Calculated properties

unsupported 6-cation-layer HfO2 (001) slab cleaved from the monoclinic P21/c phase, double-sided H2O adsorption, 1 per side per 26 Å² cell / PBEsol on r2SCAN+rVV10 geometries (remark: not checked against measurements; sensitive to the arrangement of H) / magnitude of the difference between its faces' vacuum levels 0.00 eV
*AlH(CH3)2 + *RuCl2(CO)3 → *AlH(CH3)2Cl + *RuCl(CO)3 on Al-terminated RuAl(100) / r2SCAN+rVV10//rev-vdW-DF2 (remark: this method puts whole depositions too far uphill) / reaction energy (each species adsorbed separately) -0.77 eV
thermal ALD growth of IrSi on the Si-terminated IrSi(011) surface (indexed with b < a < c) from sequential pulses of Ir(acac)(CO)2 and then Si2H6, doses: 10 Pa for 2 s then 100 Pa for 10 s, with 5 s purges, acac: acetylacetonate / a mean-field microkinetic model on rev-vdW-DF2 (worse than guessing on published processes) (remark: this model missed its lab check; growth from the precursor alone may be false; the precursor already loosens a ligand as it lands; the model has no sink for the precursor's carbon, so any that stays limits growth; saturation is unsure, as dense layers rebuild the surface; self-limited growth, off the film's composition) / net Ir growth per cycle (300 °C) 5.8 atoms/nm² / net Si growth per cycle (300 °C) 9.7 atoms/nm²
Si at the Σ5 symmetric tilt grain boundary on the (210) plane with [001] tilt axis in fcc Cu, solute coverage of one atom per 0.86 nm² / r²SCAN (remark: only its sign was checked against measurements) / Rice-Wang change in the work of separation per solute atom (negative if embrittling) (solute at its most stable site on either fracture surface) -0.10 eV / change in the work of separation per area (solute at its most stable site on either fracture surface) -0.02 J/m²
gas-phase dissociation AcOtBu → CH3C(O)OC(CH3)2 + CH3, parent molecule: tert-butyl acetate / B2GP-PLYP-D3(BJ)//ωB97X-D3(BJ) (remark: not checked against measurements) / bond dissociation energy at 0 K 3.63 eV
clean (0001) facet of Ru, reaction OctPO3H2 → C8H18O3P* + H* (by C-H scission; OctPO3H2 = octylphosphonic acid), lateral cell area: 1.57 nm² / optB88-vdW//r2SCAN+rVV10 (remark: not checked against measurements) / reaction energy (from the separated reactants to the adsorbed products, with the surface annealed) -2.22 eV
amorphous mixed oxide of indium, gallium and zinc in the atomic proportions 1:2:1, Ga atom (bonded to 4 O; 3.06 Å from the defect) (the lower in coupling of 2 such) at interstitial H (charge +1; as a hydroxyl; nearest metals Ga at 2.4 Å, Ga at 2.4 Å, Zn at 2.4 Å, Ga at 2.7 Å and Zn at 2.8 Å) / HSE06 on r2SCAN geometries (remark: such values missed their lab check; a learned potential made the glass) / quadrupole coupling C_Q of ⁷¹Ga 12.1 MHz
BaAg2Sn2 (I4/mmm), r2SCAN structure / HSE / mean Fermi velocity 9.96 ×10⁵ m/s
bare monoclinic ZrO2(-111), F atom (in F3Si; bonded to Si; one of 2 alike) of reacted SiF4 (split into F3Si (on O and Zr) and F (on Zr)), coverage 0.75 per nm² / HSE06 ΔSCF on r2SCAN+rVV10 geometries (remark: not checked against measurements; other products may be lower) / core-level F 1s binding-energy shift (relative to F bonded to Si in gaseous SiF4) -2.00 eV
the reaction CuI* + H* → Cu* + HI* on Al-terminated θ-CuAl2(001) / RPBE//rev-vdW-DF2 (remark: a lower path, on which other bonds change too, may exist; only an estimate, as no saddle converged) / activation barrier from the separately adsorbed reactants 1.76 eV
tetragonal YNi2Ge2 (#139) / r2SCAN + spin-orbit coupling (remark: not checked against measurements) / electron-phonon coupling constant λ 0.448 / transport electron-phonon coupling constant λ_tr (along a) 0.537 / transport electron-phonon coupling constant λ_tr (along c) 0.418 / logarithmic average phonon energy ω_log 12.8 meV
gaseous In(OEt)3, name: triethoxoindium / B2GP-PLYP-D3(BJ)//ωB97X-D3(BJ) (remark: not checked against measurements) / vertical ionization energy 9.71 eV / adiabatic ionization energy 8.73 eV / adiabatic electron affinity 1.43 eV / anion vertical detachment energy 2.68 eV